According to HSE06, Re_Zr (4-fold site) in Zr3GeO8 [I-42m] (16.7% Re doping) has a c-axis lattice parameter of 10.51 Å, a mean dopant–neighbour distance over the 4 closest atoms of 1.999 Å and a change in cell volume per atom of -0.010 %. According to LDA, WAl12 [Im-3] has an electronic density of states near the Fermi level (within about 0.4 eV) of 0.336 states/eV per atom. At the r²SCAN level, Sn_Al (next to 6 C) in Al2CO (aluminum monoxycarbide) [R-3m] (substitution level 1/16) (remark: doubtful) shows an energy of substitution of 5.27 eV. At the HSE06 level, the (110) surface of TaNbW2 [Fm-3m] (4.5 Å film) (remark: doubtful: it includes the strain energy of another functional's geometry) shows a surface energy γ of 3.18 J m⁻². At the r²SCAN level, Ta3W5 (110) [P4/mmm] (d_slab = 9.0 Å) shows a mean nearest-neighbour distance of 2.698 Å, a vertical distance between the film's topmost and bottommost nuclei of 6.742 Å and a minimum nearest-neighbour distance of 2.646 Å. According to HSE06, Tl2HgGeTe4 (100) [I-42m] (d_slab = 12.5 Å) has a conduction band minimum below the vacuum level of 4.44 eV. At the OFR2 level, Ta2Co [I4/mcm] shows an electronic density of states near the Fermi level (within about 0.4 eV) of 0.922 states/eV per atom. At the vdW-DF3-opt2 level, Ca5Zn2Al [Fmmm] shows an electronic density of states near the Fermi level (within about 0.4 eV) of 0.885 states/eV per atom. At the r²SCAN level, ordered BeSn0.5Si0.5As2 [I-4] shows a length of lattice vector a of 5.475 Å and a c-axis lattice parameter of 10.97 Å. At the r²SCAN level, Sc4Rh2Ga (0001) [R-3m] (d_slab = 7.3 Å) shows a vacuum work function of 2.84 eV. At the HSE12s level, YHfGe [P4/nmm] shows an electronic density of states near the Fermi level (within about 0.4 eV) of 0.588 states/eV per atom. According to HSE06, LaPdGa (10-10) [P-62m] (d_slab = 12.4 Å) (remark: doubtful: it includes the strain energy of another functional's geometry) has a surface energy γ of 1.09 J m⁻². According to HSE06+D3, Hf2PtSe4Te2 [Cm] has a length of lattice vector a of 19.05 Å, a lattice parameter b of 3.799 Å, a c-axis lattice parameter of 6.405 Å, a crystal density of 8.050 g/cm^3, a mean nearest-neighbour distance of 2.607 Å and an angle between the a and c axes of the conventional cell of 91.07 deg. According to HSE06, a film with its surfaces parallel to the (110) planes of YMnAu4 (roughly 8 Å in thickness, outermost Au sites occupied by Ag) has an electronic density of states near the Fermi level (within about 0.2 eV) of 0.436 states/eV per atom and a maximum site-projected spin moment of 4.533 Bohr magnetons. According to r²SCAN, Po_S in In2S2Se [I41md] (substitution level 1/16) has an energy of substitution of 0.90 eV. At the r²SCAN+rVV10 level, In_Ga (next to 2 Ga and 1 Zn) in Y3Zn2Ga4 [C2/m] (substitution level 1/12) shows an electronic density of states near the Fermi level (within about 0.4 eV) of 0.424 states/eV per atom.